Formula & Symmetry & Case & Theory & Remark & Result \\
\hline
Pt2In3 & P-3m1, #164 & -1.5% [0001] uniaxial strain & PET-OMAD-S (machine-learned potential) & - & total energy per atom referenced to zero strain 2.257 meV/atom; uniaxial normal stress (compression negative) -2.502 GPa \\
Hf3Pt2PdAl3 & P-62m, #189 & - & DFT-PBEsol & - & ΔE_f -0.94 eV per atom \\
NbTaGe & I4/mmm, #139 & - & MACE-MPA-0 (machine-learned potential) & - & second-order elastic constant C11 193.5 GPa; second-order elastic constant C12 204.5 GPa; second-order elastic constant C13 136.7 GPa; second-order elastic constant C33 373.0 GPa; second-order elastic constant C44 51.55 GPa \\
LiAg2 & Fd-3m & - & SevenNet-0 (machine-learned potential) & - & ΔE_f -0.08 eV per atom \\
Cd3ZnS3Te & P3m1 & -2% uniaxial strain along [11-20] & Stillinger-Weber (force field) & - & volume 25.2 A^3/atom \\
CuAg3Hg2Si2S8 & P1, #1 & under 1 GPa pressure & evGW0@r2SCAN & - & calculated minimum direct band gap 1.388 eV \\
SnGe12Pb3 & Pm, #6 & - & vdW-DF-cx & doubtful: it includes the strain energy of another functional's geometry & ΔE_f 0.15 eV per atom \\
Tl2NbO3F & I4mm, #107 & - & BLYP & - & hole effective mass m_h* harmonically averaged over directions 1.748 m_0 \\
LiHfCoGe & F-43m & - & MACE-MPA-0 (machine-learned potential) & - & K_0 160 GPa \\
Ag7Cu & P4/mmm, #123 & +1% isotropic strain within the (110) plane & DFT (r2SCAN) & - & cell length a 2.907 Å; cell parameter along the c axis 15.78 Å; density 10.20 g cm⁻³; average nearest-neighbor distance 2.804 Å; shortest Cu nearest-neighbour distance 2.666 Å; maximum first-shell bond length around copper 2.907 Å \\
dihafnium silicide & P-62m, #189 & - & BEEF-vdW & - & volume 19.0 A^3/atom \\
CoNi3Si4 & Pmc21 & -4.5% biaxial strain in the (001) plane, other dimensions held & rSCAN & - & electronic DOS in a window of about ±0.4 eV centered on the Fermi energy 0.243 states/eV per atom \\
CdSbI & P2_1/m, #11 & - & DFT (LDA) & without LO-TO splitting & highest-frequency Γ mode without LO–TO splitting 194 1/cm \\
C3H5NTe2 & P-1, #2 & - & r2SCAN+D3(BJ) & doubtful & hole effective mass m_h* harmonically averaged over directions 2.258 m_0 \\
PtCo3Ni & R3m, #160 & - & DFT-PBEsol & - & isotropic aggregate V_S 3.078 km/s; elastic Debye temperature θ_D 450.9 K \\
Cu2HgSiSeTe3 & Cm, #8 & Cm-ordered, unlike-pair fraction 67% & WC & - & electronic DOS in a window of about ±0.4 eV centered on the Fermi energy 0.152 states/eV per atom \\